r²SCAN+D3(BJ) predicts that a two-dimensional crystal of beta-indium monoselenide (2L) has an average nearest-neighbor distance of 2.643 Å, a thickness excluding van der Waals radii of 13.81 Å and a mean interlayer d-spacing of 8.488 Å.
r2SCAN gives the (110) surface of TiTaSi4 in F222 (4.1 Å film) an average nearest-neighbor distance of 2.496 Å, a distance between the top and bottom atomic planes of the slab of 2.320 Å and a shortest interatomic distance of 2.452 Å.
PBEsol predicts that the (11-20) surface of CdHgSeTe in R3m (8.9 Å film) has an average nearest-neighbor distance of 2.639 Å, a distance between the top and bottom atomic planes of the slab of 7.448 Å and a shortest interatomic distance of 2.586 Å.
PBE gives the (11-20) surface of Ga2Al2As3Sb in R3m, #160 (d_slab = 10.4 Å) an average nearest-neighbor distance of 2.499 Å, a distance between the top and bottom atomic planes of the slab of 9.403 Å and a shortest interatomic distance of 2.445 Å.
PBEsol gives the (100) surface of TiMo in Cmmm, #65 (d_slab = 7.8 Å) an average nearest-neighbor distance of 2.567 Å, a distance between the top and bottom atomic planes of the slab of 6.147 Å and a shortest interatomic distance of 2.518 Å.
PBE+D3(BJ) gives a two-dimensional crystal of BiSbSTe2 in R3m, #160 (1L) an average nearest-neighbor distance of 2.961 Å, a thickness excluding van der Waals radii of 6.964 Å and a cell parameter a of 4.173 Å.
PBEsol gives the (11-20) surface of GaVGe2 in P3m1 (4.1 Å film) an average nearest-neighbor distance of 2.476 Å, a distance between the top and bottom atomic planes of the slab of 2.852 Å and a shortest interatomic distance of 2.298 Å.
PBE+D3(BJ) predicts that a two-dimensional crystal of HfZrSe2Te2 in P2/m, #10 (2L) has an average nearest-neighbor distance of 2.742 Å, a thickness excluding van der Waals radii of 10.24 Å and a mean interlayer d-spacing of 6.456 Å.
PBE predicts that the (100) surface of C49-titanium disilicide (d_slab = 5.3 Å) has an average nearest-neighbor distance of 2.502 Å, a distance between the top and bottom atomic planes of the slab of 3.910 Å and a shortest interatomic distance of 2.405 Å.
r2SCAN predicts that the (100) surface of O'3-sodium nickel oxide in C2/m, #12 (d_slab = 10.0 Å) has an average nearest-neighbor distance of 1.974 Å, a distance between the top and bottom atomic planes of the slab of 9.402 Å and a shortest interatomic distance of 1.843 Å.
PBEsol predicts that the (100) surface of BaIn2SiGe in I4mm, #107 (d_slab = 4.6 Å) has an average nearest-neighbor distance of 2.818 Å, a distance between the top and bottom atomic planes of the slab of 2.998 Å and a shortest interatomic distance of 2.514 Å.
PBEsol predicts that the (0001) surface of trinickel disulfide in R32, #155 (d_slab = 7.0 Å) has an average nearest-neighbor distance of 2.187 Å, a distance between the top and bottom atomic planes of the slab of 5.940 Å and a shortest interatomic distance of 2.151 Å.
LDA predicts that the (100) surface of SrAg2AlSb in I4mm, #107 (d_slab = 6.7 Å) has an average nearest-neighbor distance of 2.702 Å, a distance between the top and bottom atomic planes of the slab of 5.094 Å and a shortest interatomic distance of 2.470 Å.
PBE gives the (110) surface of TaNbRu2 in P4/mmm, #123 (d_slab = 4.3 Å) an average nearest-neighbor distance of 2.615 Å, a distance between the top and bottom atomic planes of the slab of 2.126 Å and a shortest interatomic distance of 2.602 Å.
PBEsol gives the (0001) surface of hcp silver (d_slab = 11.7 Å) an average nearest-neighbor distance of 2.858 Å, a distance between the top and bottom atomic planes of the slab of 9.316 Å and a shortest interatomic distance of 2.857 Å.
PBEsol predicts that the (100) surface of Si2CGe in Pmn21, #31 (d_slab = 6.8 Å) has an average nearest-neighbor distance of 1.975 Å, a distance between the top and bottom atomic planes of the slab of 6.186 Å and a shortest interatomic distance of 1.803 Å.
PBEsol predicts that the (010) surface of CoB in Pnma (4.6 Å film) has an average nearest-neighbor distance of 1.935 Å, a distance between the top and bottom atomic planes of the slab of 2.958 Å and a shortest interatomic distance of 1.833 Å.
PBE+D3(BJ) gives a sheet of SnSSe in Cm (2 layers) an average nearest-neighbor distance of 2.623 Å, a thickness excluding van der Waals radii of 9.220 Å and a mean interlayer d-spacing of 5.945 Å.
LDA gives the (001) surface of LiBeAs in P4/nmm, #129 (d_slab = 12.1 Å) an average nearest-neighbor distance of 2.413 Å, a distance between the top and bottom atomic planes of the slab of 10.03 Å and a shortest interatomic distance of 2.298 Å.
PBE predicts that the (001) surface of bcc molybdenum (d_slab = 6.3 Å) has an average nearest-neighbor distance of 2.609 Å, a distance between the top and bottom atomic planes of the slab of 4.413 Å and a shortest interatomic distance of 2.609 Å.
r2SCAN predicts that the (110) surface of cubic boron arsenide in F-43m, #216 (d_slab = 11.8 Å) has an average nearest-neighbor distance of 2.043 Å, a distance between the top and bottom atomic planes of the slab of 10.49 Å and a shortest interatomic distance of 1.999 Å.
PBEsol predicts that the (110) surface of RuCo3Al4 in P4/mmm, #123 (d_slab = 6.1 Å) has an average nearest-neighbor distance of 2.443 Å, a distance between the top and bottom atomic planes of the slab of 4.165 Å and a shortest interatomic distance of 2.371 Å.
PBE predicts that the (11-20) surface of delafossite copper indium oxide in R-3m, #166 (d_slab = 6.7 Å) has an average nearest-neighbor distance of 1.919 Å, a distance between the top and bottom atomic planes of the slab of 5.103 Å and a shortest interatomic distance of 1.837 Å.
PBE predicts that the (11-20) surface of HfMoN2 in P-6m2, #187 (d_slab = 6.0 Å) has an average nearest-neighbor distance of 2.072 Å, a distance between the top and bottom atomic planes of the slab of 4.565 Å and a shortest interatomic distance of 1.998 Å.